First-principles data

ordered Mg0.5Hg0.5S (R-3m) by GGA-PBEsol => mean electron mass 0.27 electron masses
AlAuHf (F-43m) by WC => mean electron mass 0.30 electron masses
GaS6Sb2Sc (Pm) by r²SCAN (remark: doubtful: it relaxed to a cell whose proportions differ from the given one's by over 8%) => mean electron mass 0.86 electron masses
BiInPb2S5 (Cmc2_1) by GGA-PBEsol (remark: doubtful) => mean electron mass 0.24 electron masses
CdZn4S3Te2 (R3m) by vdW-DF-C09 => mean electron mass 0.11 electron masses
ordered Mg0.25Cd0.5Hg0.25S0.25Se0.75 (Pm) by GGA-PBEsol => mean electron mass 0.06 electron masses
HgMgSe3Zn (Cm) by TASK => mean electron mass 0.19 electron masses
Zn4Se3Te (Cm) by GGA-PBEsol => mean electron mass 0.09 electron masses
Mg2HgO3 (R-3m) by r²SCAN+D3(BJ)-ATM => mean electron mass 0.41 electron masses
K4SSe (P4/mmm) by mBEEF => mean electron mass 0.39 electron masses
ordered MgSe0.5Te0.5 (R-3m) by LDA => mean electron mass 0.24 electron masses
CsRbGa2S4 (C2) by GGA-PBEsol => mean electron mass 0.31 electron masses